Computed values

Compound & Symmetry & Case & Theory & Remark & Result \\
\hline
RuH(PF3)3 adsorbed on Ru(0001) & - & - & rev-vdW-DF2 & this method missed its lab check; some starts fell apart, so it may be short-lived & formation energy (against Ru(s), HF(g), PH3(g) and H2(g)) -7.98 eV \\
Ti(N(CH3)2)2(NH)Cl adsorbed on N/Ti-terminated TiN(100) & - & - & r2SCAN+rVV10//rev-vdW-DF2 & the same calculation in rev-vdW-DF2 missed its lab check & formation energy (against Ti(s), CH4(g), NH3(g), HCl(g) and H2(g)) -2.47 eV \\
near-interfacial V_O in an amorphous HfO$_2$/InGaZnO$_4$ bilayer, both layers amorphous & - & interface 1, depth 0.7 Å into a-InGaZnO$_4$, CN(Hf) = 1, CN(In) = 1, CN(Zn) = 1, Fermi energy at the a-InGaZnO$_4$ VBM, molecular O$_2$ as reference & HSE & one site in one model; a nearby site is lower; a lower state of another sort isn't counted; a lower structure may be missing; not checked against measurements & formation energy (charge +2) -0.99 eV \\
Al(Me-amd)(C2H5) adsorbed on Al-terminated θ-CuAl2(001) & - & Me-amd: N,N'-dimethylacetamidinate & r2SCAN+rVV10//rev-vdW-DF2 & the same calculation in rev-vdW-DF2 missed its lab check & formation energy (against Al(s), CH4(g), NH3(g) and H2(g)) 3.96 eV \\
interstitial fluorine in amorphous indium gallium zinc oxide (In:Ga:Zn = 10:1:1) & - & at a site where it rests at charge -1 as a fluoride ion, with F bonded to In at 2.20 Å, Ga at 2.22 Å, In at 2.25 Å, In at 2.47 Å, Fermi level at the conduction band minimum, against ½F2 & r²SCAN & a learned potential made the glass; not checked against measurements; one site in one model; includes a lasting rearrangement of the glass & formation energy (charge -1) -2.51 eV \\
CH$_3$N(CH)CH$_3$/Ir(111) & - & - & optB88-vdW//rev-vdW-DF2 & the same calculation in rev-vdW-DF2 missed its lab check & formation energy (against CH4(g), NH3(g) and H2(g)) 1.68 eV \\
PFO/Rh(111) & - & - & rev-vdW-DF2 & this method missed its lab check & formation energy (against H2O(g), PH3(g), HF(g) and H2(g)) -2.50 eV \\
SiH$_3$ on the silicon-terminated (021) surface of C49-phase TiSi$_2$ (lattice parameters a < c < b) & - & - & rev-vdW-DF2 & this method missed its lab check & formation energy (against SiH4(g) and H2(g)) -0.96 eV \\
near-interface O vacancy in interface model 2 of SiO$_2$ on Si(001) & - & 3.9 Å into a-SiO$_2$ from interface 1, 2 Si neighbors, E$_F$ = E$_{VBM}$(Si), O$_2$ molecule reference & r²SCAN & one site in one model; not checked against measurements & formation energy (charge 0) 5.50 eV \\
Mo(CO)4 adsorbed on Si-terminated Mo3Si(110) & - & - & rev-vdW-DF2 & this method missed its lab check; some starts fell apart, so it may be short-lived & formation energy (against Mo(s), CH4(g), H2O(g) and H2(g)) 5.81 eV \\
Ti2AlC & P63/mmc & neutral Al vacancy & r²SCAN & not checked against measurements & formation energy (against bulk Al) 3.04 eV \\
SiH$_3$ adsorbed on the silicon-terminated (112) face of tetragonal MoSi$_2$ already covered with 7.3 oxygen atoms per square nanometer & - & cell cross-section 1.24 nm^2 & RPBE//rev-vdW-DF2 & the same calculation in rev-vdW-DF2 missed its lab check on clean surfaces; the surface itself rearranges; the layer rearranges into a lower form than its reference; the layer has a lower arrangement that the search missed; may include a further rebuilding of the surface & formation energy (against SiH4(g) and H2(g)) -0.69 eV; change in adsorption energy from the clean surface (positive if weaker) -0.17 eV \\
cyclo[C(CH$_2$CH$_3$)CH$_2$CH$_2$CH$_2$CHCH](ads) on Mo(110) & - & - & rev-vdW-DF2 & this method missed its lab check & formation energy (against CH4(g) and H2(g)) 4.89 eV \\
interstitial O in amorphous In-Ga-Zn oxide (In:Ga:Zn = 2:1:3) & - & at a site where it rests at charge 0 as a peroxide ion, with O bonded to Zn at 1.99 Å, Zn at 2.01 Å, Zn at 2.41 Å, and O bonded to Zn at 2.05 Å, Zn at 2.18 Å, In at 2.27 Å, Fermi level at the conduction band minimum, against ½O2 & HSE & a learned potential made the glass; not checked against measurements, and a related check on crystals missed; a single hole may be bound too weakly; one site in one model & formation energy (charge -1) 0.61 eV \\
O_i in a-InGaZnO$_4$ & - & site with a peroxide configuration at q = 0, one O bonded to two Ga (1.95, 2.16 Å), the other to Zn (1.99 Å) and Ga (2.03 Å), E$_F$ at the CBM, referenced to ½O$_2$ & DD-PBE0 & a learned potential made the glass; not checked against measurements, and a related check on crystals missed; one site in one model & formation energy (charge 0) 0.43 eV \\
interstitial O in amorphous In-Ga-Zn oxide (In:Ga:Zn = 4:1:1) & - & at a site where it rests at charge 0 as a peroxide ion, with O bonded to In at 2.15 Å, In at 2.37 Å, and O bonded to In at 2.15 Å, In at 2.28 Å, In at 2.38 Å, Fermi level at the conduction band minimum, against ½O2 & HISS & a learned potential made the glass; not checked against measurements, and a related check on crystals missed; a single hole may be bound too weakly; one site in one model & formation energy (charge -1) 0.55 eV \\
F interstitial in amorphous Ga-Zn-O (Ga:Zn = 1:2) & - & fluoride site at q = -1, F–Zn bond lengths 1.98, 2.09 and 2.13 Å, E$_F$ at the CBM, referenced to ½F$_2$ & HISS & a learned potential made the glass; not checked against measurements; one site in one model; includes a lasting rearrangement of the glass & formation energy (charge -1) -4.16 eV \\
absorbed moisture (a single H2O, molecular or as two -OH groups) in amorphous indium-gallium-zinc oxide with a metal atom ratio of 5:1:6 & - & at a site beside a void where it rests at charge 0 as two hydroxyls, with O bonded to Zn at 2.06 Å, In at 2.23 Å, In at 2.42 Å, and O bonded to Zn at 1.93 Å, Zn at 1.98 Å, Zn at 2.13 Å, Fermi level at the conduction band minimum, against water vapour & HSE06 (relaxed in HSE06) & a learned potential made the glass; not checked against measurements, and a related check on crystals missed; without dispersion; one site in one model & formation energy (charge 0) -1.49 eV \\
single N$_2$ molecule in an interstitial position in amorphous 1:5 Ga-Zn oxide & - & void-adjacent site where it sits as molecular N$_2$ in charge state 0, one N bonded to Zn at 2.44 Å and the other to no metal, E$_F$ at the CBM, relative to N$_2$ gas & HISS & a learned potential made the glass; not checked against measurements; without dispersion; one site in one model & formation energy (charge 0) 0.99 eV \\
SiClN(C(CH3)(NCH3))(CH3) adsorbed on Sc/Si-terminated ScSi(010) (axes c < a < b) & - & - & RPBE//rev-vdW-DF2 & the same calculation in rev-vdW-DF2 missed its lab check; the program warned about an electronic state; some starts fell apart, so it may be short-lived & formation energy (against CH4(g), NH3(g), SiH4(g), HCl(g) and H2(g)) 3.70 eV \\
O interstitial in amorphous In-Ga-O (In:Ga = 1:1) & - & at a site where it rests at charge 0 as a peroxide ion, with O bonded to Ga at 1.93 Å, Ga at 1.94 Å, and O bonded to Ga at 1.98 Å, In at 2.15 Å, Fermi level at the conduction band minimum, against ½O2 & r²SCAN & a learned potential made the glass; not checked against measurements, and a related check on crystals missed; one site in one model; includes a lasting rearrangement of the glass & formation energy (charge -2) -1.36 eV \\
N vacancy near the interface of Si$_3$N$_4$ on the polar faces of GaN & - & 5.5 Å from the Ga-face GaN (0001) interface (interface 1) into the amorphous Si$_3$N$_4$, bonded to 3 Si, E$_F$ at the GaN VBM, N$_2$-molecule reservoir & HISS & one site in one model; the defect moves or rebonds away from this site; not checked against measurements & formation energy (charge 0) 3.21 eV \\
CH3NH adsorbed on Si-terminated PtSi(011) (axes b < a < c) & - & - & RPBE//rev-vdW-DF2 & the same calculation in rev-vdW-DF2 missed its lab check & formation energy (against CH4(g), NH3(g) and H2(g)) 0.29 eV \\
Mo(NH2)Cp adsorbed on Mo/N-terminated β-Mo2N(001) & - & - & rev-vdW-DF2 & this method missed its lab check & formation energy (against Mo(s), CH4(g), NH3(g) and H2(g)) 3.55 eV \\
O interstitial in amorphous Ga-Zn-O (Ga:Zn = 5:1) & - & Fermi level at the CBM, chemical potential set by ½O$_2$, site forming a peroxide-type O–O dimer in the 0 charge state, with Ga neighbors at 2.06 and 2.07 Å from one atom and 1.93 and 2.06 Å from the other & HSE & a learned potential made the glass; not checked against measurements, and a related check on crystals missed; a single hole may be bound too weakly; one site in one model & formation energy (charge -1) -0.32 eV \\
substitutional F at the O site in a-InGaZnO with In:Ga:Zn = 2:2:1 & - & originally four-coordinate O site, 1.93 Å to Ga, 2.09 Å to In, 2.15 Å to Zn, 2.15 Å to In, Fermi level at the bottom of the conduction band, ½F$_2$ and ½O$_2$ as references & HSE06 (relaxed in HSE06) & a learned potential made the glass; not checked against measurements; one site in one model; includes a lasting rearrangement of the glass & formation energy (charge -1) 0.30 eV \\
substitutional N at the O site in a-InGaZnO with In:Ga:Zn = 4:2:3 & - & ½N$_2$ and ½O$_2$ reservoirs, electron chemical potential at the CBM, O site with Ga/Zn/In bonds of 1.83/2.03/2.18 Å in the defect-free cell & HSE & a learned potential made the glass; not checked against measurements, and a related check on crystals missed; one site in one model & formation energy (charge +1) 5.06 eV; formation energy (charge -1) 4.04 eV \\
cyclo[CCCH2CHCHCCHCH] adsorbed on Al/Ir-terminated IrAl(110) & - & - & rev-vdW-DF2 & this method missed its lab check & formation energy (against CH4(g) and H2(g)) 9.08 eV \\
CHNH adsorbed on the N termination of epsilon-TaN(10$\bar{1}$1) & - & - & optB88-vdW//rev-vdW-DF2 & the same calculation in rev-vdW-DF2 missed its lab check & formation energy (against CH4(g), NH3(g) and H2(g)) -0.65 eV \\
+2 charge state of the peroxide created when holes self-trap in amorphous 3:1:2 In-Ga-Zn oxide & - & on atoms within a few Å of an O site at the top of the valence band, originally bonded to Zn at 1.95 Å, Zn at 2.00 Å, In at 2.08 Å, Zn at 2.39 Å, Fermi level at the conduction band minimum, against the perfect film & HISS & a learned potential made the glass; not checked against measurements, and a related check on crystals missed; one site in one model & formation energy (charge +2) 2.90 eV \\
CH$_2$NH$_2$ on the Si-terminated (111) surface of NiSi$_2$ & - & - & r2SCAN+rVV10//rev-vdW-DF2 & the same calculation in rev-vdW-DF2 missed its lab check & formation energy (against CH4(g), NH3(g) and H2(g)) 0.58 eV \\
SiIOH adsorbed on CsCl-type RuSi(110) with Ru/Si termination & - & - & r2SCAN+rVV10//rev-vdW-DF2 & the same calculation in rev-vdW-DF2 missed its lab check & formation energy (against H2O(g), SiH4(g), HI(g) and H2(g)) -2.83 eV \\